Simulation summary

According to r²SCAN, C4HfNbScTa (space group P2/m, monoclinic) has an enthalpy of formation of -0.87 eV atom⁻¹.
At the r2SCAN+rVV10 level, CuKRbSe4V (space group C2/c, monoclinic) shows an atomic volume of 27.7 Å³ per atom.
According to r2SCAN+rVV10, ScGeTe (space group P4/nmm) has a total magnetic moment per atom of 0.00 Bohr magnetons per atom.
At the r²SCAN level, a (10-1)-oriented Hf9N24Ta7 surface (space group C2, monoclinic) shows a surface formation energy of 1.72 J m⁻².
According to r²SCAN, MgSeO4·2H2O (space group R3, rhombohedral) has an enthalpy of formation of -1.29 eV atom⁻¹.
At the r²SCAN level, Sc2Zr2GeS8 (space group C2/m) shows a modulus of elasticity in shear of 30 GPa and a Young's modulus of 72 GPa.
At the r2SCAN+rVV10, against HSE06's band edges level, interstitial H in chalcopyrite CuGaS2 (space group I-42d) shows a donor ionization energy of 0.98 eV, an acceptor level above the VBM of 1.21 eV and an ionisation energy of the defect's deepest level with respect to the closer band edge of 0.98 eV.
At the HSE level, Ga5O12Sc3 (space group P2_1/m, monoclinic) shows an atomic volume of 11.5 Å³ per atom.
At the r2SCAN+rVV10 level, MnSiSr (space group P4/nmm, tetragonal) shows a total magnetic moment per atom of 0.00 Bohr magnetons per atom.
According to GGA-PBEsol, AuC2SbTa3 (space group P2_1/m, monoclinic) has a total magnetic moment per atom of 0.00 Bohr magnetons per atom.
According to r²SCAN, the (021) surface of ErPdGa2 (space group Cmcm) has an E_vac − EF of 3.65 eV.
At the r2SCAN+rVV10 level, Ag2Au4Pt3 (space group Cm, monoclinic) shows a modulus of elasticity in shear of 42 GPa and a Young's modulus of 117 GPa.
According to HSE, Be4SSe3 (space group P-43m, cubic) has a calculated smallest direct gap of 3.43 eV, a calculated band-gap energy (incl. SOC) of 3.30 eV, a crystallographic density Dx of 3.88 g/cm3 and a ΔE vs. competing phases of 12 meV per atom.
According to r²SCAN, Ag2Al2SeTe3 (space group C2, monoclinic) has a r2SCAN electronic dielectric constant of 7.27.
At the r²SCAN level, a (110)-oriented Al2MgN4Sn surface (space group Pc, monoclinic) (remark: may be polar) shows a surface formation energy of 2.12 J m⁻².
At the r²SCAN level, a (10-2)-oriented AsCuF6 surface (space group C2/m, monoclinic) shows an E_vac − EF of 6.22 eV.